First-principles data

With LDA on rescaled PBEsol geometries, we obtain for a kink in a ledge lying along [001] on the (110) surface plane of Ta (tantalum) (Im3̄m) (non-reconstructed (10 5 1̄) vicinal model, 8.2 Å between kinks, 7.0 Å terraces) (remark: the same calculation in r2SCAN+rVV10 missed its lab check) a kink formation energy of 267 meV, a mean distance between thermal kinks (estimated at 25 °C for independent kinks) of 5400 nm, a mean distance between thermal kinks (estimated at 200 °C for independent kinks) of 120 nm and a mean distance between thermal kinks (estimated at 400 °C for independent kinks) of 17 nm.